Relaxed structures from a DFT study of Ga on P's site at the In core of the 90° Shockley partial in InP (F-43m)

They can include metastable forms and reference structures, such as a clean host or a free molecule. Learned potentials proposed many of the starting structures, and made any amorphous part.

The defect in the dipole's cell (GaIn288P287, charge +3, net moment 1 μB), relaxed in r2SCAN:
576
Lattice="20.4103 -20.5032 0.021 22.9027 20.5032 -0.0398 0 0 16.707" pbc="T T T"
P 11.42 -10.703 0.02
P 21.136 -7.266 0.001
P 28.304 -7.234 0
In 8.986 -6.397 0.012
In 23.542 -6.394 -0.001
In 30.707 -6.406 0.022
P 37.713 -3.92 -0.004
P 8.965 -3.824 0.011
P 30.786 -3.845 0.006
In 4.012 -3.002 0.001
P 3.665 -0.445 0.014
In 14.235 0.518 0.014
P 36.893 2.925 -0.012
P 22.024 2.979 -0.014
In 17.284 3.843 -0.009
In 24.453 3.86 -0.017
P 31.878 6.34 0.035
P 17.397 6.397 0.002
P 24.579 6.415 -0.009
In 34.306 7.218 -0.011
In 12.685 7.322 -0.015
In 19.8 7.257 -0.007
In 27.006 7.256 -0.004
P 12.663 9.847 -0.008
P 19.835 9.814 0.001
P 27.054 9.82 -0.01
In 15.063 10.663 0.034
In 22.234 10.682 -0.012
In 29.476 10.666 0.004
P 22.2 13.244 -0.019
P 29.469 13.239 -0.019
In 17.411 14.039 -0.006
In 24.606 14.095 -0.026
In 8.702 0.563 0.07
In 31.86 3.763 0.108
P 15.021 13.203 0.088
In 33.194 -3.077 0.287
P 33.945 -0.61 0.899
P 36.02 -0.628 1.735
P 12.778 -3.863 2.039
P 30.037 -0.49 2.002
P 15.587 -0.425 2.024
P 22.887 -0.429 2.047
In 25.341 0.447 1.986
In 40.897 0.442 2.019
In 11.454 0.789 2.036
In 6.775 3.933 2.05
P 20.87 16.644 2.05
In 23.258 17.506 2.038
P 22.913 20.058 2.008
P 17.655 -17.517 2.08
In 20.061 -16.654 2.081
P 19.927 -14.102 2.087
P 27.097 -14.035 2.08
In 15.034 -13.294 2.095
In 22.325 -13.238 2.085
P 15.042 -10.716 2.096
P 22.291 -10.684 2.085
P 29.448 -10.615 2.087
In 31.867 -9.856 2.094
In 10.211 -9.819 2.113
In 17.463 -9.841 2.094
In 24.683 -9.808 2.087
P 17.516 -7.271 2.096
P 24.721 -7.257 2.084
P 31.852 -7.327 2.094
P 10.236 -7.232 2.103
In 12.692 -6.423 2.083
In 19.941 -6.413 2.089
In 27.115 -6.398 2.083
P 20.082 -3.851 2.089
P 5.278 -3.818 2.098
P 27.221 -3.846 2.073
In 36.527 -3.138 2.099
In 15.24 -2.984 2.069
In 22.508 -2.973 2.075
In 29.62 -3.029 2.09
In 7.708 -2.945 2.1
P 7.405 -0.365 2.118
In 4.894 0.442 2.078
In 18.056 0.418 2.059
P 4.438 2.976 2.069
P 18.431 2.961 2.076
P 25.677 2.99 2.056
P 11.385 3.277 2.113
In 35.55 3.699 2.075
In 20.847 3.842 2.071
In 28.141 3.813 2.067
In 13.822 3.983 2.08
P 35.511 6.294 2.065
P 20.977 6.398 2.082
P 28.227 6.379 2.076
P 13.843 6.505 2.09
In 30.666 7.21 2.127
In 16.257 7.286 2.093
In 23.385 7.272 2.079
In 9.053 7.365 2.055
P 16.255 9.824 2.115
P 23.434 9.833 2.078
P 30.699 9.792 2.092
In 18.65 10.671 2.09
In 25.848 10.688 2.076
P 18.604 13.221 2.09
P 25.832 13.255 2.066
In 20.992 14.087 2.07
In 28.25 14.111 2.068
In 34.237 -6.518 2.224
P 33.032 2.876 2.246
P 34.175 -3.985 2.411
In 32.346 0.412 2.643
P 39.602 -0.441 4.035
In 28.806 0.427 4.033
In 37.11 0.42 3.982
In 11.584 -2.999 4.126
P 12.176 -0.455 4.109
P 3.621 -0.449 4.11
P 26.411 -0.43 4.123
In 1.19 0.431 4.12
In 21.692 0.433 4.142
P 36.867 2.96 4.142
In 24.469 3.849 4.144
In 39.307 3.824 4.121
In 24.594 14.086 4.15
P 24.473 16.646 4.131
In 19.661 17.523 4.124
P 21.255 -17.526 4.17
In 23.639 -16.65 4.168
P 16.287 -14.121 4.177
P 23.516 -14.102 4.175
In 18.703 -13.257 4.173
In 25.894 -13.219 4.177
P 11.424 -10.718 4.193
P 18.682 -10.697 4.175
P 25.856 -10.677 4.177
In 13.845 -9.834 4.19
In 21.091 -9.833 4.174
In 28.24 -9.82 4.176
P 13.885 -7.256 4.194
P 21.139 -7.274 4.172
P 28.246 -7.29 4.176
In 30.663 -6.567 4.187
In 16.317 -6.391 4.182
In 23.542 -6.398 4.17
In 9.028 -6.319 4.189
P 30.642 -4.05 4.164
P 37.724 -3.897 4.198
P 16.426 -3.816 4.187
P 23.675 -3.843 4.163
P 9.046 -3.7 4.189
In 3.972 -3.003 4.166
In 18.889 -2.981 4.174
In 26.079 -2.975 4.157
P 19.226 -0.431 4.169
In 14.632 0.447 4.21
P 29.339 2.943 4.178
P 14.9 2.995 4.154
P 22.039 2.979 4.15
P 7.906 3.136 4.175
In 17.311 3.848 4.174
In 10.238 4.101 4.216
P 31.873 6.331 4.239
P 17.399 6.4 4.184
P 24.593 6.41 4.158
P 10.241 6.603 4.164
In 34.308 7.2 4.161
In 12.665 7.338 4.179
In 19.802 7.256 4.173
In 27.018 7.262 4.16
P 19.832 9.809 4.175
P 27.071 9.832 4.16
P 12.651 9.866 4.177
In 15.066 10.64 4.211
In 22.23 10.677 4.167
In 29.495 10.693 4.171
P 22.191 13.235 4.158
P 29.506 13.279 4.155
In 17.411 14.053 4.183
In 8.283 0.625 4.323
In 31.842 3.754 4.33
P 15.04 13.173 4.263
In 32.929 -3.11 4.489
P 32.245 -0.626 5.126
P 30.163 -0.62 5.944
In 10.933 0.662 5.967
P 36.145 -0.502 6.13
In 40.847 0.424 6.128
In 29.581 -3.112 6.237
P 22.872 -0.427 6.237
In 4.663 0.441 6.238
In 25.299 0.462 6.232
P 25.655 3.001 6.245
P 11.416 3.126 6.23
In 20.88 3.842 6.246
In 28.105 3.844 6.237
In 23.397 7.264 6.248
In 25.846 10.668 6.249
P 25.811 13.231 6.239
In 20.987 14.092 6.242
In 28.225 14.073 6.236
P 20.856 16.651 6.218
In 23.244 17.511 6.214
P 22.889 20.064 6.155
P 17.622 -17.531 6.253
In 20.032 -16.666 6.254
P 19.912 -14.112 6.264
P 27.082 -14.038 6.28
In 15.082 -13.255 6.273
In 22.31 -13.246 6.263
P 15.066 -10.69 6.274
P 22.281 -10.691 6.265
P 29.442 -10.605 6.274
In 10.219 -9.817 6.278
In 17.485 -9.83 6.264
In 24.673 -9.815 6.264
In 31.86 -9.838 6.29
P 17.534 -7.267 6.258
P 24.707 -7.265 6.263
P 31.852 -7.306 6.298
P 10.237 -7.225 6.276
In 12.675 -6.355 6.278
In 19.955 -6.409 6.26
In 27.102 -6.42 6.266
P 5.218 -3.865 6.254
P 27.184 -3.872 6.26
P 12.738 -3.755 6.291
P 20.094 -3.849 6.251
In 7.632 -2.994 6.254
In 22.516 -2.973 6.252
In 36.524 -3.047 6.271
In 15.242 -2.944 6.296
P 7.063 -0.465 6.268
In 18.081 0.43 6.294
P 4.388 2.987 6.251
P 18.468 2.972 6.256
In 35.649 3.824 6.275
In 6.732 3.927 6.277
In 13.84 3.914 6.26
P 20.99 6.4 6.257
P 28.217 6.402 6.257
P 35.564 6.382 6.251
P 13.831 6.452 6.25
In 30.654 7.238 6.303
In 16.239 7.271 6.275
In 9.037 7.374 6.257
P 16.247 9.813 6.298
P 23.433 9.823 6.253
P 30.698 9.813 6.266
In 18.645 10.658 6.264
P 18.606 13.206 6.263
In 34.248 -6.509 6.366
P 15.607 -0.392 6.39
P 33.222 2.932 6.427
P 34.202 -3.97 6.482
In 33.857 0.46 6.814
P 10.466 -0.505 8.155
P 26.599 -0.416 8.249
In 29.099 0.44 8.185
In 37.389 0.393 8.165
P 21.229 -17.53 8.349
P 13.896 -7.248 8.348
P 16.473 -3.855 8.343
P 23.686 -3.829 8.343
In 3.973 -3.018 8.347
In 11.289 -2.984 8.291
In 18.92 -2.996 8.348
In 26.09 -2.944 8.34
P 3.558 -0.467 8.342
P 19.291 -0.452 8.349
P 39.789 -0.455 8.275
In 1.12 0.422 8.32
In 21.713 0.439 8.329
P 36.895 2.921 8.343
P 7.936 3.019 8.329
P 22.043 2.984 8.343
P 29.373 2.977 8.306
P 15.006 3.108 8.346
In 39.312 3.829 8.322
In 17.386 3.914 8.348
In 24.467 3.86 8.338
In 10.267 4.001 8.312
P 24.585 6.414 8.344
P 10.245 6.521 8.315
In 27.01 7.25 8.349
In 34.308 7.219 8.343
In 12.66 7.302 8.335
In 19.834 7.288 8.347
P 12.653 9.831 8.342
P 27.049 9.812 8.344
In 22.241 10.69 8.341
P 22.191 13.247 8.334
P 29.443 13.217 8.334
In 17.408 14.036 8.347
In 24.594 14.087 8.327
P 24.467 16.647 8.308
In 19.663 17.492 8.317
In 23.607 -16.645 8.354
P 16.296 -14.119 8.361
P 23.511 -14.094 8.356
In 18.709 -13.252 8.358
In 25.882 -13.181 8.354
P 11.423 -10.699 8.373
P 18.684 -10.691 8.355
P 25.874 -10.638 8.355
In 13.845 -9.828 8.359
In 21.092 -9.826 8.355
In 28.263 -9.763 8.357
P 21.141 -7.266 8.352
P 28.3 -7.221 8.358
In 8.957 -6.432 8.363
In 16.336 -6.417 8.35
In 23.545 -6.389 8.352
In 30.707 -6.403 8.375
P 8.868 -3.864 8.355
P 37.713 -3.922 8.35
P 30.787 -3.843 8.36
In 8.129 0.469 8.368
P 31.879 6.343 8.388
P 17.437 6.452 8.359
P 19.843 9.836 8.355
In 29.471 10.65 8.357
In 15.054 10.654 8.386
P 15.018 13.197 8.441
In 14.523 0.603 8.516
In 31.86 3.765 8.461
In 33.196 -3.077 8.64
P 33.949 -0.61 9.253
In 12.019 0.669 9.76
P 36.025 -0.629 10.091
P 12.742 -3.72 10.332
In 25.353 0.451 10.342
P 11.448 3.101 10.34
P 17.65 -17.523 10.442
In 20.053 -16.656 10.449
P 19.923 -14.104 10.447
P 27.083 -14.043 10.431
In 15.036 -13.301 10.446
In 22.319 -13.237 10.448
P 15.049 -10.724 10.439
P 22.289 -10.684 10.443
P 29.443 -10.624 10.435
In 31.86 -9.86 10.441
In 17.47 -9.847 10.444
In 24.679 -9.804 10.444
P 17.526 -7.279 10.444
P 24.719 -7.253 10.44
P 31.85 -7.331 10.445
P 10.242 -7.216 10.448
In 19.948 -6.415 10.442
In 27.112 -6.39 10.441
In 12.675 -6.324 10.405
P 20.094 -3.853 10.442
P 27.218 -3.838 10.428
In 15.273 -2.962 10.412
In 22.516 -2.969 10.43
In 29.619 -3.026 10.443
P 30.033 -0.487 10.353
P 22.904 -0.425 10.407
In 4.679 0.431 10.435
In 40.899 0.436 10.393
P 4.393 2.979 10.419
P 18.477 2.977 10.441
P 25.682 2.994 10.416
In 35.551 3.698 10.428
In 28.145 3.817 10.424
In 6.732 3.926 10.372
In 20.88 3.851 10.438
In 13.815 3.997 10.396
P 35.512 6.293 10.418
P 20.992 6.406 10.437
P 28.231 6.383 10.433
P 13.846 6.516 10.435
In 16.259 7.294 10.447
In 23.396 7.273 10.435
In 9.045 7.354 10.388
P 23.432 9.831 10.432
P 30.705 9.798 10.447
In 18.65 10.676 10.446
In 25.844 10.675 10.431
P 18.602 13.225 10.446
P 25.81 13.238 10.42
In 20.99 14.089 10.428
In 28.225 14.077 10.425
P 20.866 16.645 10.409
In 23.253 17.506 10.402
P 22.918 20.06 10.404
In 10.22 -9.808 10.465
P 5.219 -3.86 10.45
In 36.529 -3.14 10.454
In 7.648 -3.041 10.48
P 7.128 -0.487 10.479
P 15.799 -0.449 10.47
In 18.2 0.427 10.468
In 30.67 7.215 10.482
P 16.254 9.831 10.468
In 34.236 -6.521 10.576
P 33.031 2.877 10.599
P 34.176 -3.987 10.764
In 32.345 0.413 10.993
P 12.004 -0.338 12.183
In 37.11 0.42 12.339
P 39.602 -0.441 12.405
In 28.808 0.429 12.39
In 10.314 4.028 12.393
P 21.26 -17.528 12.537
In 23.644 -16.652 12.546
P 16.287 -14.123 12.531
P 23.517 -14.105 12.537
In 18.702 -13.257 12.532
In 25.893 -13.221 12.532
P 11.424 -10.715 12.545
P 18.682 -10.698 12.532
P 25.856 -10.678 12.531
In 13.843 -9.826 12.515
In 21.09 -9.833 12.531
In 28.243 -9.826 12.527
P 21.139 -7.275 12.529
P 28.246 -7.295 12.529
P 13.884 -7.246 12.487
In 30.663 -6.569 12.54
In 16.322 -6.402 12.527
In 23.54 -6.397 12.527
In 9.036 -6.32 12.54
P 30.641 -4.051 12.516
P 16.439 -3.834 12.526
P 23.676 -3.841 12.52
P 9.071 -3.702 12.53
In 3.977 -3.008 12.542
In 18.898 -2.987 12.525
In 26.079 -2.972 12.516
In 11.603 -2.898 12.485
P 26.413 -0.427 12.484
In 1.201 0.43 12.531
In 14.553 0.417 12.501
In 21.743 0.434 12.525
In 7.919 0.658 12.535
P 29.341 2.945 12.535
P 14.877 2.984 12.482
P 22.049 2.983 12.525
P 36.866 2.96 12.498
P 7.933 3.147 12.489
In 17.288 3.836 12.513
In 39.307 3.823 12.481
In 24.475 3.853 12.509
P 17.399 6.393 12.532
P 24.597 6.413 12.518
P 10.246 6.545 12.468
In 34.308 7.202 12.513
In 12.656 7.339 12.513
In 19.801 7.253 12.522
In 27.021 7.265 12.518
P 19.833 9.808 12.528
P 27.073 9.835 12.516
P 12.644 9.866 12.527
In 22.23 10.677 12.521
In 29.498 10.696 12.527
P 22.192 13.236 12.515
P 29.51 13.283 12.507
In 17.41 14.052 12.54
In 24.595 14.086 12.509
P 24.476 16.647 12.494
In 19.661 17.523 12.486
P 37.724 -3.898 12.555
P 3.643 -0.448 12.578
P 19.3 -0.446 12.578
P 31.873 6.334 12.595
In 15.062 10.638 12.564
P 15.038 13.172 12.618
In 31.843 3.756 12.684
In 32.929 -3.112 12.842
P 32.244 -0.627 13.477
P 30.163 -0.623 14.298
In 11.407 0.792 14.338
P 36.137 -0.502 14.483
In 40.851 0.429 14.497
P 11.399 3.275 14.534
P 22.894 20.064 14.547
P 17.629 -17.526 14.613
In 20.042 -16.664 14.621
P 19.914 -14.11 14.623
P 27.104 -14.037 14.624
In 15.077 -13.249 14.62
In 22.314 -13.246 14.625
P 15.059 -10.684 14.61
P 22.282 -10.691 14.622
P 29.454 -10.626 14.614
In 10.216 -9.818 14.633
In 17.48 -9.831 14.618
In 24.674 -9.817 14.618
In 31.863 -9.837 14.643
P 17.527 -7.269 14.613
P 24.707 -7.267 14.618
P 10.241 -7.23 14.626
In 12.689 -6.397 14.588
In 19.95 -6.413 14.616
In 27.104 -6.425 14.62
P 20.091 -3.855 14.61
P 27.184 -3.877 14.614
P 5.277 -3.828 14.614
P 12.763 -3.829 14.585
In 29.581 -3.115 14.59
In 7.716 -2.991 14.618
In 15.23 -2.982 14.624
In 22.514 -2.977 14.611
In 36.522 -3.046 14.626
P 22.89 -0.434 14.622
In 18.036 0.418 14.633
In 25.311 0.461 14.602
P 4.45 2.977 14.604
P 18.424 2.96 14.61
P 25.658 3.001 14.608
In 20.846 3.836 14.605
In 28.107 3.845 14.596
In 35.646 3.826 14.628
In 6.787 3.934 14.635
In 13.84 3.971 14.57
P 20.978 6.395 14.611
P 28.217 6.403 14.614
P 35.562 6.383 14.604
P 13.844 6.496 14.593
In 9.068 7.347 14.577
In 16.254 7.286 14.621
In 23.389 7.265 14.604
P 23.436 9.827 14.607
P 30.697 9.813 14.622
In 18.652 10.662 14.617
In 25.851 10.68 14.604
P 18.611 13.21 14.618
P 25.831 13.248 14.594
In 20.992 14.095 14.6
In 28.25 14.099 14.594
P 20.864 16.653 14.576
In 23.253 17.513 14.578
P 31.852 -7.306 14.652
In 34.248 -6.509 14.72
P 7.38 -0.406 14.735
P 15.544 -0.418 14.69
In 4.847 0.436 14.66
In 30.653 7.239 14.659
P 16.254 9.823 14.652
P 34.2 -3.97 14.836
P 33.221 2.933 14.781
In 33.852 0.46 15.167
Ga 11.45 -0.501 16.531
In 29.104 0.436 16.542
In 37.379 0.397 16.516
P 39.773 -0.457 16.625
P 26.607 -0.423 16.612
P 21.269 -17.525 16.701
In 23.658 -16.654 16.71
P 16.29 -14.109 16.713
P 23.531 -14.1 16.707
In 18.705 -13.247 16.712
In 25.901 -13.185 16.706
P 18.678 -10.687 16.711
P 25.882 -10.642 16.705
In 13.847 -9.841 16.707
In 21.088 -9.825 16.709
In 28.275 -9.779 16.702
P 13.892 -7.269 16.688
In 16.326 -6.418 16.704
P 16.455 -3.854 16.699
P 23.685 -3.835 16.7
In 11.455 -3.051 16.682
In 18.902 -3.003 16.7
In 26.089 -2.95 16.695
P 19.244 -0.455 16.697
In 1.196 0.43 16.675
In 21.678 0.434 16.686
P 7.979 3.038 16.696
P 14.86 3.023 16.688
P 29.375 2.973 16.661
In 39.308 3.838 16.674
In 10.27 4.068 16.675
P 10.266 6.575 16.676
P 24.5 16.659 16.661
In 19.662 17.492 16.67
